Relaxed structures from a DFT study of Ge at the coincidence interface of Cu(111) with Ti-terminated TiN(111)

They can include metastable forms and reference structures, such as a clean host or a free molecule. Learned potentials proposed many of the starting structures, and made any amorphous part.

A periodic cell (Cu83GeN27Ti36), relaxed in r2SCAN with the first 30 atoms held:
147
Lattice="7.5849 4.3791 0 -7.5849 4.3791 0 0 0 24.2582" pbc="T T T"
N 0.834 1.48 19.421
N -1.695 2.94 19.379
N 3.362 2.94 19.379
N -4.223 4.399 19.422
N 0.834 4.399 19.422
N 5.89 4.399 19.422
N -1.695 5.859 19.421
N 3.362 5.859 19.421
N 0.834 7.319 19.379
Ti -2.522 1.507 20.564
Ti 2.535 1.507 20.564
Ti -0.041 2.94 20.564
Ti 5.016 2.94 20.564
Ti -2.522 4.372 20.564
Ti 2.535 4.372 20.564
Ti 0.006 5.886 20.564
Ti 2.488 7.319 20.564
Ti 0.006 8.751 20.564
Cu -0.501 0.865 22.843
Cu -4.088 2.943 22.843
Cu -1.695 2.94 22.771
Cu 0.969 2.943 22.843
Cu 3.362 2.94 22.771
Cu -5.552 5.01 22.843
Cu -0.495 5.01 22.843
Cu 4.561 5.01 22.843
Cu -3.029 5.244 22.843
Cu 2.027 5.244 22.843
Cu -1.56 7.322 22.843
Cu 0.834 7.319 22.771
Cu -2.935 2.187 0.651
Cu -0.419 2.239 0.651
Cu 2.122 2.187 0.652
Cu -6.779 4.39 0.653
Cu -4.22 4.4 0.655
Cu -1.722 4.391 0.651
Cu 0.837 4.399 0.655
Cu 3.335 4.391 0.652
Cu 5.892 4.399 0.655
Cu -2.948 6.618 0.652
Cu -0.405 6.567 0.652
Cu 2.109 6.619 0.652
Cu -1.685 1.48 2.713
Cu 0.838 1.478 2.709
Cu -5.484 3.675 2.714
Cu -2.958 3.664 2.714
Cu -0.427 3.673 2.713
Cu 2.099 3.664 2.716
Cu 4.628 3.673 2.716
Cu -4.213 5.859 2.716
Cu -1.69 5.857 2.709
Cu 0.844 5.858 2.714
Cu 3.366 5.857 2.709
Cu -0.432 8.043 2.715
Cu -0.423 0.749 4.774
Cu -4.217 2.938 4.775
Cu -1.688 2.94 4.769
Cu 0.838 2.939 4.774
Cu 3.369 2.94 4.775
Cu -5.478 5.13 4.776
Cu -2.951 5.126 4.773
Cu -0.422 5.129 4.774
Cu 2.105 5.127 4.777
Cu 4.636 5.13 4.772
Cu -1.69 7.317 4.777
Cu 0.84 7.32 4.766
Cu -2.949 2.216 6.833
Cu -0.422 2.206 6.833
Cu 2.106 2.218 6.833
Cu -6.732 4.397 6.83
Cu -4.21 4.4 6.845
Cu -1.677 4.399 6.833
Cu 0.846 4.399 6.845
Cu 3.382 4.399 6.833
Cu 5.902 4.399 6.844
Cu -2.951 6.582 6.833
Cu -0.419 6.597 6.83
Cu 2.103 6.585 6.83
Cu -1.717 1.481 8.892
Cu 0.861 1.472 8.883
Cu -5.462 3.631 8.901
Cu -0.399 3.637 8.892
Cu 4.647 3.634 8.9
Cu -2.926 3.701 8.895
Cu 2.136 3.693 8.902
Cu -4.242 5.87 8.9
Cu -1.678 5.874 8.882
Cu 0.81 5.869 8.901
Cu 3.363 5.852 8.883
Cu -0.391 8.077 8.9
Cu -0.475 0.856 10.971
Cu -4.084 2.943 10.976
Cu 1.004 2.93 10.977
Cu -5.539 5.01 10.966
Cu -0.474 5.018 10.969
Cu 4.555 4.995 10.97
Cu -3.011 5.275 10.972
Cu 2.047 5.254 10.969
Cu -1.543 7.317 10.972
Ge -1.681 2.936 11.084
Cu 3.374 2.94 11.056
Cu 0.847 7.32 11.068
Ti -2.52 1.503 13.267
Ti 2.535 1.505 13.257
Ti -0.036 2.938 13.271
Ti 5.02 2.936 13.258
Ti -2.523 4.369 13.267
Ti 2.537 4.369 13.257
Ti 0.009 5.893 13.272
Ti 2.482 7.313 13.273
Ti 0.014 8.742 13.273
N -0.846 1.47 14.422
N -3.388 2.936 14.422
N 1.673 2.938 14.422
N -5.901 4.407 14.423
N -0.847 4.405 14.421
N 4.209 4.401 14.42
N 1.683 5.845 14.423
N -3.377 5.851 14.42
N -0.864 7.317 14.425
Ti 0.835 1.478 15.642
Ti 3.364 2.938 15.645
Ti -4.222 4.398 15.641
Ti 0.835 4.399 15.64
Ti 5.892 4.397 15.641
Ti -1.694 5.858 15.641
Ti 3.363 5.857 15.641
Ti -1.693 2.938 15.655
Ti 0.835 7.317 15.654
N -0.009 0.02 16.915
N -2.537 1.479 16.914
N 2.521 1.479 16.914
N -5.064 2.938 16.915
N -0.009 2.939 16.915
N 5.047 2.938 16.914
N -2.537 4.398 16.915
N 2.52 4.397 16.914
N -0.009 5.857 16.915
Ti -0.85 1.475 18.186
Ti -3.385 2.939 18.186
Ti 1.671 2.939 18.185
Ti -5.906 4.403 18.185
Ti -0.849 4.403 18.186
Ti 4.207 4.403 18.185
Ti -3.378 5.854 18.186
Ti 1.679 5.854 18.186
Ti -0.857 7.318 18.185

A periodic cell (Cu83GeN27Ti36), relaxed in r2SCAN with the first 30 atoms held:
147
Lattice="7.5849 4.3791 0 -7.5849 4.3791 0 0 0 24.2582" pbc="T T T"
N 0.834 1.48 19.421
N -1.695 2.94 19.379
N 3.362 2.94 19.379
N -4.223 4.399 19.422
N 0.834 4.399 19.422
N 5.89 4.399 19.422
N -1.695 5.859 19.421
N 3.362 5.859 19.421
N 0.834 7.319 19.379
Ti -2.522 1.507 20.564
Ti 2.535 1.507 20.564
Ti -0.041 2.94 20.564
Ti 5.016 2.94 20.564
Ti -2.522 4.372 20.564
Ti 2.535 4.372 20.564
Ti 0.006 5.886 20.564
Ti 2.488 7.319 20.564
Ti 0.006 8.751 20.564
Cu -0.501 0.865 22.843
Cu -4.088 2.943 22.843
Cu -1.695 2.94 22.771
Cu 0.969 2.943 22.843
Cu 3.362 2.94 22.771
Cu -5.552 5.01 22.843
Cu -0.495 5.01 22.843
Cu 4.561 5.01 22.843
Cu -3.029 5.244 22.843
Cu 2.027 5.244 22.843
Cu -1.56 7.322 22.843
Cu 0.834 7.319 22.771
Cu -2.898 2.184 0.649
Cu 2.159 2.184 0.647
Cu -0.383 2.235 0.651
Cu -6.743 4.387 0.654
Cu -4.186 4.396 0.656
Cu -1.687 4.386 0.654
Cu 0.872 4.396 0.655
Cu 3.371 4.388 0.654
Cu 5.929 4.396 0.655
Cu -2.91 6.614 0.651
Cu -0.37 6.564 0.65
Cu 2.146 6.614 0.652
Cu -1.618 1.473 2.715
Cu 0.908 1.472 2.706
Cu -5.418 3.667 2.716
Cu -2.892 3.657 2.716
Cu -0.359 3.667 2.713
Cu 2.167 3.658 2.714
Cu 4.698 3.668 2.714
Cu -1.622 5.849 2.708
Cu -4.145 5.854 2.714
Cu 0.912 5.854 2.714
Cu 3.435 5.851 2.709
Cu -0.361 8.037 2.717
Cu -0.321 0.741 4.772
Cu -4.118 2.928 4.775
Cu -1.585 2.933 4.769
Cu 0.941 2.93 4.771
Cu 3.47 2.932 4.772
Cu -5.379 5.122 4.774
Cu -2.852 5.117 4.775
Cu -0.321 5.12 4.775
Cu 2.206 5.117 4.772
Cu 4.732 5.119 4.778
Cu -1.588 7.307 4.77
Cu 0.941 7.311 4.777
Cu -2.813 2.207 6.825
Cu -0.285 2.194 6.831
Cu 2.243 2.208 6.833
Cu -6.601 4.389 6.839
Cu -4.081 4.385 6.84
Cu -1.546 4.388 6.837
Cu 0.979 4.387 6.842
Cu 3.506 4.385 6.846
Cu 6.035 4.387 6.833
Cu -2.814 6.572 6.828
Cu -0.289 6.587 6.834
Cu 2.24 6.567 6.83
Cu -1.55 1.473 8.885
Cu 1.032 1.463 8.889
Cu -5.303 3.608 8.893
Cu -0.257 3.623 8.886
Cu 4.813 3.616 8.886
Cu -2.767 3.679 8.91
Cu 2.283 3.688 8.923
Cu -4.055 5.844 8.883
Cu -1.502 5.853 8.892
Cu 0.982 5.87 8.895
Cu 3.557 5.854 8.882
Cu -0.244 8.069 8.91
Cu 4.818 4.996 10.946
Cu -0.256 0.867 10.956
Cu -3.888 2.928 11.008
Ge 1.183 2.936 11.039
Cu 3.566 2.935 11.041
Cu -5.27 4.948 10.95
Cu -0.254 5.003 10.953
Cu -2.764 5.253 10.951
Cu 2.301 5.317 10.954
Cu -1.396 7.307 11.011
Cu -1.525 2.932 11.065
Cu 0.984 7.323 11.059
Ti -2.542 1.51 13.259
Ti 2.504 1.517 13.257
Ti -0.049 2.937 13.293
Ti 5.016 2.936 13.272
Ti -2.541 4.366 13.26
Ti 2.507 4.356 13.254
Ti -0.015 5.898 13.271
Ti 2.488 7.315 13.258
Ti -0.014 8.736 13.273
N -0.864 1.462 14.422
N -3.403 2.938 14.426
N 1.651 2.938 14.445
N -5.917 4.406 14.415
N -0.863 4.414 14.421
N 4.192 4.404 14.411
N -3.393 5.85 14.412
N 1.668 5.847 14.414
N -0.875 7.318 14.438
Ti 0.821 1.475 15.648
Ti -1.705 2.939 15.649
Ti 3.351 2.938 15.648
Ti -4.234 4.4 15.637
Ti 0.821 4.402 15.646
Ti 5.878 4.4 15.643
Ti -1.707 5.855 15.644
Ti 3.351 5.856 15.637
Ti 0.827 7.318 15.648
N -0.017 0.018 16.916
N -2.545 1.48 16.914
N 2.513 1.479 16.914
N -5.072 2.938 16.913
N -0.017 2.939 16.917
N 5.039 2.939 16.916
N -2.546 4.398 16.914
N 2.512 4.398 16.914
N -0.016 5.859 16.916
Ti -0.854 1.475 18.187
Ti -3.389 2.939 18.183
Ti 1.668 2.939 18.185
Ti -5.909 4.403 18.186
Ti -0.853 4.402 18.187
Ti 4.203 4.403 18.185
Ti -3.382 5.854 18.186
Ti 1.676 5.854 18.186
Ti -0.86 7.318 18.185

A periodic cell (Cu83GeN27Ti36), relaxed in r2SCAN with the first 30 atoms held:
147
Lattice="7.5849 4.3791 0 -7.5849 4.3791 0 0 0 24.2582" pbc="T T T"
N 0.834 1.48 19.421
N -1.695 2.94 19.379
N 3.362 2.94 19.379
N -4.223 4.399 19.422
N 0.834 4.399 19.422
N 5.89 4.399 19.422
N -1.695 5.859 19.421
N 3.362 5.859 19.421
N 0.834 7.319 19.379
Ti -2.522 1.507 20.564
Ti 2.535 1.507 20.564
Ti -0.041 2.94 20.564
Ti 5.016 2.94 20.564
Ti -2.522 4.372 20.564
Ti 2.535 4.372 20.564
Ti 0.006 5.886 20.564
Ti 2.488 7.319 20.564
Ti 0.006 8.751 20.564
Cu -0.501 0.865 22.843
Cu -4.088 2.943 22.843
Cu -1.695 2.94 22.771
Cu 0.969 2.943 22.843
Cu 3.362 2.94 22.771
Cu -5.552 5.01 22.843
Cu -0.495 5.01 22.843
Cu 4.561 5.01 22.843
Cu -3.029 5.244 22.843
Cu 2.027 5.244 22.843
Cu -1.56 7.322 22.843
Cu 0.834 7.319 22.771
Cu -2.935 2.182 0.649
Cu -0.42 2.233 0.648
Cu 2.121 2.182 0.65
Cu -1.723 4.385 0.648
Cu -0.407 6.561 0.65
Cu -6.779 4.384 0.651
Cu -4.222 4.395 0.655
Cu 0.837 4.394 0.653
Cu 3.335 4.386 0.652
Cu 5.892 4.393 0.655
Cu -2.949 6.613 0.652
Cu 2.109 6.613 0.652
Cu -1.684 1.47 2.709
Cu 0.838 1.467 2.705
Cu -5.484 3.664 2.713
Cu -2.959 3.656 2.711
Cu -0.428 3.664 2.706
Cu 2.098 3.655 2.712
Cu 4.629 3.664 2.714
Cu -1.691 5.846 2.705
Cu 0.844 5.85 2.712
Cu 3.369 5.848 2.709
Cu -4.215 5.851 2.715
Cu -0.431 8.032 2.715
Cu -0.424 0.733 4.771
Cu -4.219 2.926 4.773
Cu -1.688 2.926 4.762
Cu 0.838 2.924 4.766
Cu 3.369 2.929 4.772
Cu -5.481 5.115 4.772
Cu -2.955 5.114 4.772
Cu -0.422 5.115 4.766
Cu 2.108 5.115 4.772
Cu 4.636 5.115 4.771
Cu -1.692 7.3 4.771
Cu 0.841 7.304 4.771
Cu -2.962 2.193 6.822
Cu -0.424 2.177 6.819
Cu 2.113 2.193 6.823
Cu -6.735 4.379 6.833
Cu -4.216 4.38 6.843
Cu -1.688 4.384 6.816
Cu 0.854 4.386 6.825
Cu 3.38 4.38 6.835
Cu 5.899 4.377 6.837
Cu -2.951 6.563 6.836
Cu -0.425 6.584 6.823
Cu 2.103 6.564 6.836
Cu -1.729 1.448 8.9
Cu 0.858 1.44 8.9
Cu -5.47 3.613 8.905
Ge -0.407 3.603 8.921
Cu 4.645 3.615 8.902
Cu -2.945 3.668 8.906
Cu 2.149 3.667 8.911
Cu -4.242 5.843 8.904
Cu -1.693 5.85 8.901
Cu 3.37 5.834 8.895
Cu 0.817 5.859 8.909
Cu -0.399 8.048 8.902
Cu -0.488 0.827 10.981
Cu -4.094 2.908 10.974
Cu 0.99 2.903 11.012
Cu -5.541 4.991 10.978
Cu -0.495 5 11.002
Cu 4.573 5.004 10.971
Cu -3.027 5.223 10.987
Cu 2.05 5.233 10.985
Cu -1.565 7.29 10.974
Cu -1.698 2.909 11.092
Cu 3.379 2.928 11.064
Cu 0.832 7.299 11.066
Ti -2.521 1.507 13.263
Ti 2.535 1.509 13.263
Ti -0.043 2.941 13.28
Ti 5.018 2.938 13.264
Ti -2.517 4.371 13.269
Ti 2.538 4.368 13.264
Ti 0.009 5.891 13.27
Ti 2.488 7.318 13.264
Ti 0.012 8.75 13.267
N -0.847 1.469 14.425
N -3.39 2.939 14.422
N 1.667 2.94 14.426
N -5.901 4.409 14.423
N -0.846 4.411 14.428
N 4.211 4.407 14.422
N 1.685 5.849 14.423
N -3.375 5.85 14.423
N -0.861 7.32 14.424
Ti 0.836 1.479 15.644
Ti 3.363 2.939 15.648
Ti -4.222 4.4 15.641
Ti 0.836 4.401 15.645
Ti 5.892 4.4 15.641
Ti -1.693 5.86 15.644
Ti 3.364 5.859 15.641
Ti 0.836 7.32 15.649
Ti -1.694 2.939 15.652
N -0.009 0.02 16.915
N -2.537 1.48 16.915
N 2.521 1.48 16.915
N -5.065 2.939 16.915
N -0.009 2.94 16.916
N 5.048 2.94 16.915
N -2.537 4.4 16.916
N 2.52 4.399 16.915
N -0.008 5.86 16.916
Ti -0.85 1.475 18.187
Ti -3.385 2.939 18.186
Ti 1.671 2.939 18.186
Ti -5.906 4.404 18.186
Ti -0.85 4.403 18.187
Ti 4.207 4.404 18.185
Ti -3.378 5.854 18.186
Ti 1.679 5.855 18.186
Ti -0.857 7.319 18.186

A periodic cell (Cu83GeN27Ti36), relaxed in r2SCAN with the first 30 atoms held:
147
Lattice="7.5849 4.3791 0 -7.5849 4.3791 0 0 0 24.2582" pbc="T T T"
N 0.834 1.48 19.421
N -1.695 2.94 19.379
N 3.362 2.94 19.379
N -4.223 4.399 19.422
N 0.834 4.399 19.422
N 5.89 4.399 19.422
N -1.695 5.859 19.421
N 3.362 5.859 19.421
N 0.834 7.319 19.379
Ti -2.522 1.507 20.564
Ti 2.535 1.507 20.564
Ti -0.041 2.94 20.564
Ti 5.016 2.94 20.564
Ti -2.522 4.372 20.564
Ti 2.535 4.372 20.564
Ti 0.006 5.886 20.564
Ti 2.488 7.319 20.564
Ti 0.006 8.751 20.564
Cu -0.501 0.865 22.843
Cu -4.088 2.943 22.843
Cu -1.695 2.94 22.771
Cu 0.969 2.943 22.843
Cu 3.362 2.94 22.771
Cu -5.552 5.01 22.843
Cu -0.495 5.01 22.843
Cu 4.561 5.01 22.843
Cu -3.029 5.244 22.843
Cu 2.027 5.244 22.843
Cu -1.56 7.322 22.843
Cu 0.834 7.319 22.771
Cu -0.421 2.24 0.648
Cu 2.122 2.188 0.648
Cu -6.78 4.39 0.648
Cu -2.937 2.188 0.651
Cu -4.222 4.399 0.653
Cu -1.724 4.391 0.651
Cu 0.835 4.399 0.654
Cu 3.334 4.391 0.651
Cu 5.891 4.4 0.653
Cu -2.948 6.619 0.65
Cu -0.407 6.566 0.65
Cu 2.107 6.617 0.651
Cu -1.686 1.483 2.71
Cu 0.838 1.479 2.698
Cu -5.487 3.673 2.711
Cu -2.962 3.667 2.714
Cu -0.43 3.674 2.712
Cu 2.098 3.665 2.711
Cu 4.63 3.675 2.714
Cu -4.214 5.861 2.711
Cu -1.691 5.857 2.705
Cu 0.842 5.858 2.714
Cu 3.366 5.857 2.707
Cu -0.431 8.044 2.712
Cu -0.426 0.75 4.763
Cu -4.222 2.938 4.772
Cu -1.693 2.944 4.768
Cu 0.837 2.939 4.764
Cu 3.37 2.943 4.769
Cu -5.481 5.131 4.763
Cu -2.952 5.131 4.772
Cu -0.426 5.131 4.772
Cu 2.105 5.128 4.771
Cu 4.632 5.133 4.77
Cu -1.691 7.316 4.773
Cu 0.838 7.317 4.769
Cu -2.955 2.217 6.832
Cu -0.435 2.211 6.813
Cu 2.111 2.222 6.813
Cu -6.737 4.391 6.814
Cu -4.208 4.395 6.829
Cu -1.679 4.4 6.836
Cu 0.841 4.41 6.829
Cu 3.376 4.4 6.832
Cu 5.888 4.396 6.829
Cu -2.956 6.583 6.837
Cu -0.428 6.598 6.837
Cu 2.102 6.584 6.832
Cu -1.738 1.49 8.906
Ge 0.844 1.479 8.91
Cu -5.46 3.618 8.906
Cu -0.419 3.649 8.909
Cu 4.645 3.637 8.9
Cu -2.928 3.696 8.901
Cu 2.14 3.712 8.906
Cu -4.234 5.869 8.91
Cu -1.686 5.86 8.898
Cu 0.809 5.868 8.901
Cu 3.371 5.859 8.89
Cu -0.408 8.063 8.909
Cu -0.506 0.872 11.005
Cu -4.089 2.931 10.969
Cu 0.987 2.954 11.005
Cu -5.54 4.993 11.003
Cu -0.483 5.028 10.973
Cu 4.566 5.023 10.966
Cu -3.004 5.235 10.975
Cu 2.053 5.245 10.969
Cu -1.569 7.315 10.975
Cu 3.388 2.939 11.081
Cu -1.696 2.957 11.081
Cu 0.83 7.302 11.082
Ti -2.517 1.505 13.259
Ti 2.537 1.509 13.273
Ti -0.043 2.935 13.274
Ti 5.019 2.935 13.268
Ti -2.52 4.369 13.269
Ti 2.534 4.366 13.26
Ti 0.008 5.884 13.268
Ti 2.489 7.318 13.261
Ti 0.011 8.744 13.273
N -0.846 1.466 14.427
N -3.39 2.936 14.421
N 1.666 2.938 14.428
N -5.9 4.407 14.426
N -0.846 4.406 14.426
N 4.21 4.406 14.42
N -3.373 5.848 14.426
N 1.684 5.847 14.421
N -0.862 7.315 14.427
Ti 0.835 1.478 15.647
Ti -1.694 2.937 15.65
Ti 3.363 2.939 15.65
Ti -4.221 4.397 15.643
Ti 0.836 4.398 15.643
Ti 5.891 4.398 15.642
Ti -1.693 5.857 15.645
Ti 3.363 5.857 15.639
Ti 0.836 7.317 15.65
N -0.009 0.018 16.916
N -2.537 1.478 16.915
N 2.52 1.479 16.916
N -5.065 2.938 16.915
N -0.009 2.939 16.916
N 5.048 2.938 16.916
N -2.537 4.398 16.916
N 2.519 4.399 16.915
N -0.008 5.858 16.916
Ti -0.85 1.475 18.187
Ti -3.385 2.939 18.186
Ti 1.672 2.939 18.186
Ti -5.906 4.403 18.187
Ti -0.85 4.403 18.187
Ti 4.207 4.403 18.185
Ti -3.379 5.854 18.187
Ti 1.679 5.854 18.186
Ti -0.857 7.318 18.186

A periodic cell (Cu84GeN27Ti36), relaxed in r2SCAN with the first 30 atoms held:
148
Lattice="7.5849 4.3791 0 -7.5849 4.3791 0 0 0 24.2582" pbc="T T T"
N 0.834 1.48 19.421
N -1.695 2.94 19.379
N 3.362 2.94 19.379
N -4.223 4.399 19.422
N 0.834 4.399 19.422
N 5.89 4.399 19.422
N -1.695 5.859 19.421
N 3.362 5.859 19.421
N 0.834 7.319 19.379
Ti -2.522 1.507 20.564
Ti 2.535 1.507 20.564
Ti -0.041 2.94 20.564
Ti 5.016 2.94 20.564
Ti -2.522 4.372 20.564
Ti 2.535 4.372 20.564
Ti 0.006 5.886 20.564
Ti 2.488 7.319 20.564
Ti 0.006 8.751 20.564
Cu -0.501 0.865 22.843
Cu -4.088 2.943 22.843
Cu -1.695 2.94 22.771
Cu 0.969 2.943 22.843
Cu 3.362 2.94 22.771
Cu -5.552 5.01 22.843
Cu -0.495 5.01 22.843
Cu 4.561 5.01 22.843
Cu -3.029 5.244 22.843
Cu 2.027 5.244 22.843
Cu -1.56 7.322 22.843
Cu 0.834 7.319 22.771
Cu -2.935 2.188 0.638
Cu -0.421 2.242 0.637
Cu 2.122 2.189 0.638
Cu -6.781 4.392 0.638
Cu -4.222 4.402 0.643
Cu -1.724 4.393 0.638
Cu 0.835 4.401 0.642
Cu 3.332 4.394 0.638
Cu 5.892 4.402 0.642
Cu -2.948 6.621 0.638
Cu -0.407 6.567 0.637
Cu 2.108 6.621 0.638
Cu -1.689 1.483 2.69
Cu 0.835 1.482 2.681
Cu -5.486 3.676 2.69
Cu -2.962 3.667 2.69
Cu -0.433 3.677 2.691
Cu 2.096 3.669 2.69
Cu 4.626 3.679 2.689
Cu -4.215 5.864 2.69
Cu -1.693 5.861 2.683
Cu 0.842 5.862 2.689
Cu 3.364 5.861 2.687
Cu -0.432 8.045 2.691
Cu -0.428 0.755 4.733
Cu -4.222 2.942 4.744
Cu -1.7 2.946 4.738
Cu 0.837 2.945 4.733
Cu 3.369 2.952 4.737
Cu -5.483 5.133 4.731
Cu -2.956 5.135 4.734
Cu -0.427 5.135 4.735
Cu 2.103 5.134 4.744
Cu 4.629 5.137 4.744
Cu -1.692 7.323 4.735
Cu 0.84 7.318 4.738
Cu -2.957 2.221 6.81
Cu -0.437 2.221 6.767
Cu 2.113 2.227 6.766
Cu -6.741 4.395 6.767
Cu -4.207 4.409 6.787
Cu -1.689 4.416 6.785
Cu 0.834 4.415 6.788
Cu 3.372 4.411 6.809
Cu 5.893 4.399 6.789
Cu -2.945 6.595 6.783
Cu -0.431 6.593 6.785
Cu 2.104 6.592 6.809
Cu 0.84 1.489 8.742
Cu -1.689 1.431 8.827
Cu -5.427 3.705 8.824
Cu -0.446 3.671 8.823
Cu 2.054 3.71 8.825
Cu -4.209 5.892 8.818
Cu -0.407 8.042 8.825
Cu 4.618 3.62 8.86
Cu -2.893 3.696 8.863
Cu -1.687 5.868 8.88
Cu 0.798 5.911 8.862
Cu 3.37 5.868 8.873
Cu -0.218 0.637 10.833
Cu 0.636 2.835 10.83
Cu -5.471 5.374 10.82
Cu 2.964 3.327 11.047
Cu -1.155 4.595 11.045
Cu -3.049 6.029 11.042
Cu -0.856 6.955 11.044
Cu 1.377 7.491 11.048
Cu -1.819 2.396 11.053
Cu -3.791 3.786 11.106
Cu 5.156 4.333 11.107
Cu 1.157 5.088 11.108
Ge 3.371 5.857 11.253
Ti 2.548 1.484 13.244
Ti -0.028 2.955 13.246
Ti -0.014 8.746 13.246
Ti -2.541 1.48 13.322
Ti -5.066 2.926 13.32
Ti 5.049 2.924 13.287
Ti -2.525 4.4 13.288
Ti 2.527 4.398 13.32
Ti -0.017 5.862 13.288
N -0.835 1.472 14.417
N 1.666 2.925 14.415
N -5.91 4.411 14.414
N -0.848 4.395 14.441
N -3.382 5.853 14.44
N -0.852 7.318 14.441
N -3.378 2.937 14.455
N 4.206 4.394 14.454
N 1.676 5.855 14.455
Ti 0.836 1.477 15.631
Ti -1.688 2.937 15.659
Ti 3.36 2.932 15.659
Ti -4.222 4.402 15.652
Ti 0.83 4.394 15.653
Ti 5.897 4.394 15.654
Ti -1.694 5.856 15.656
Ti 3.364 5.856 15.683
Ti 0.833 7.321 15.66
N -0.007 0.022 16.92
N -2.533 1.478 16.927
N 2.516 1.478 16.919
N -5.067 2.94 16.927
N -0.007 2.935 16.92
N 5.047 2.938 16.922
N -2.537 4.397 16.922
N 2.518 4.394 16.927
N -0.007 5.858 16.922
Ti -0.849 1.474 18.188
Ti -3.385 2.94 18.193
Ti 1.67 2.938 18.188
Ti -5.906 4.403 18.189
Ti -0.85 4.403 18.189
Ti 4.208 4.402 18.193
Ti -3.378 5.854 18.19
Ti 1.678 5.853 18.194
Ti -0.857 7.318 18.19

A periodic cell (Cu84GeN27Ti36), relaxed in r2SCAN with the first 30 atoms held:
148
Lattice="7.5849 4.3791 0 -7.5849 4.3791 0 0 0 24.2582" pbc="T T T"
N 0.834 1.48 19.421
N -1.695 2.94 19.379
N 3.362 2.94 19.379
N -4.223 4.399 19.422
N 0.834 4.399 19.422
N 5.89 4.399 19.422
N -1.695 5.859 19.421
N 3.362 5.859 19.421
N 0.834 7.319 19.379
Ti -2.522 1.507 20.564
Ti 2.535 1.507 20.564
Ti -0.041 2.94 20.564
Ti 5.016 2.94 20.564
Ti -2.522 4.372 20.564
Ti 2.535 4.372 20.564
Ti 0.006 5.886 20.564
Ti 2.488 7.319 20.564
Ti 0.006 8.751 20.564
Cu -0.501 0.865 22.843
Cu -4.088 2.943 22.843
Cu -1.695 2.94 22.771
Cu 0.969 2.943 22.843
Cu 3.362 2.94 22.771
Cu -5.552 5.01 22.843
Cu -0.495 5.01 22.843
Cu 4.561 5.01 22.843
Cu -3.029 5.244 22.843
Cu 2.027 5.244 22.843
Cu -1.56 7.322 22.843
Cu 0.834 7.319 22.771
Cu -2.934 2.186 0.637
Cu -0.419 2.238 0.638
Cu 2.124 2.185 0.639
Cu -6.78 4.389 0.638
Cu -4.221 4.398 0.646
Cu -1.725 4.388 0.639
Cu 0.836 4.398 0.64
Cu 3.333 4.391 0.639
Cu 5.892 4.399 0.644
Cu -2.949 6.619 0.639
Cu -0.408 6.564 0.638
Cu 2.108 6.62 0.639
Cu -1.686 1.478 2.69
Cu 0.841 1.475 2.683
Cu -5.488 3.674 2.696
Cu -2.962 3.661 2.697
Cu -0.429 3.67 2.687
Cu 2.098 3.665 2.688
Cu 4.626 3.673 2.69
Cu -4.213 5.858 2.696
Cu -1.695 5.852 2.684
Cu 0.839 5.857 2.687
Cu 3.363 5.86 2.684
Cu -0.432 8.041 2.69
Cu -0.421 0.75 4.732
Cu -1.687 2.937 4.737
Cu 0.845 2.937 4.733
Cu 3.365 2.942 4.737
Cu -0.428 5.12 4.733
Cu 2.098 5.132 4.734
Cu 4.627 5.131 4.733
Cu -1.692 7.309 4.733
Cu 0.835 7.314 4.737
Cu -4.226 2.94 4.753
Cu -5.475 5.13 4.751
Cu -2.955 5.119 4.753
Cu -2.945 2.223 6.778
Cu -0.404 2.216 6.779
Cu 2.109 2.217 6.803
Cu -6.733 4.384 6.779
Cu -4.215 4.396 6.837
Cu -1.679 4.39 6.803
Cu 0.842 4.397 6.794
Cu 3.353 4.408 6.78
Cu 5.898 4.396 6.758
Cu -2.967 6.584 6.779
Cu -0.424 6.566 6.78
Cu 2.096 6.584 6.803
Cu 0.843 1.418 8.811
Cu -1.647 1.498 8.776
Cu 4.598 3.689 8.778
Cu -1.736 5.886 8.812
Cu 3.422 5.887 8.812
Cu -0.424 8.003 8.779
Cu -5.461 3.597 8.89
Cu -2.897 3.717 8.889
Cu -0.402 3.678 8.877
Cu 2.086 3.679 8.877
Cu 0.843 5.836 8.877
Cu -4.283 5.879 8.889
Cu -0.396 0.532 10.827
Cu 4.812 5.26 10.824
Cu -1.89 7.404 10.828
Cu -1.167 2.715 11.021
Cu 3.302 3.507 11.025
Cu 0.384 6.973 11.026
Cu 1.364 2.141 11.073
Ge 0.837 4.398 11.101
Cu -1.381 5.075 11.077
Cu 2.536 5.976 11.076
Cu -3.429 3.261 11.168
Cu -5.598 4.279 11.172
Cu -3.632 5.651 11.171
Ti -2.542 1.503 13.249
Ti 5.03 2.916 13.25
Ti -7.565 4.386 13.249
Ti 2.528 1.475 13.315
Ti -5.067 2.941 13.315
Ti -0.005 2.949 13.284
Ti -2.539 4.391 13.315
Ti 2.508 4.389 13.285
Ti 0.003 5.847 13.285
N -0.85 1.469 14.409
N 1.675 2.942 14.447
N -0.844 4.395 14.447
N 4.212 4.4 14.41
N 1.674 5.85 14.447
N -0.857 7.319 14.41
N -3.378 2.931 14.454
N -5.912 4.398 14.453
N -3.374 5.858 14.455
Ti 5.892 4.397 15.627
Ti 0.832 1.475 15.653
Ti -1.692 2.93 15.658
Ti 3.369 2.941 15.658
Ti -4.222 4.396 15.667
Ti 0.836 4.396 15.669
Ti -1.693 5.86 15.654
Ti 3.368 5.855 15.653
Ti 0.828 7.319 15.658
N -0.013 0.018 16.918
N -2.534 1.474 16.917
N 2.519 1.481 16.924
N -5.067 2.935 16.924
N -0.01 2.937 16.925
N 5.051 2.942 16.918
N -2.533 4.397 16.924
N 2.521 4.397 16.925
N -0.009 5.859 16.925
Ti -0.85 1.474 18.188
Ti -3.385 2.938 18.19
Ti 1.671 2.938 18.192
Ti -5.907 4.403 18.191
Ti -0.85 4.402 18.192
Ti 4.208 4.403 18.187
Ti -3.378 5.854 18.191
Ti 1.679 5.854 18.192
Ti -0.858 7.319 18.188
